Simulation summary

HSE06+D3 predicts that AlSCl [R3m] (-0.8% uniaxial strain along [11-20]) has a photon energy at which the absorption coefficient reaches 10 μm⁻¹ of 6.131 eV, a reflectance R at λ = 589 nm of 10.07 %, a RI at 589 nm of 1.930, an extinction coefficient κ (λ = 589 nm) of 0.000, a RI at 193 nm of 2.725 and an extinction coefficient κ (λ = 193 nm) of 0.274.
HSE12s predicts that Cu2Au3Sb [Cmmm] has a calculated band gap of 0.0 eV.
GW (G0W0 from PBE) predicts that CdZn2O3 [I-4m2] has a calculated lowest direct band-gap energy E_dir of 0.899 eV.
TM predicts that NaCu2VS4 [P-42m] ([110] axis strained uniaxially by -1.2%) (remark: doubtful) has a hole effective mass (harmonic mean over directions) of 0.838 m_0.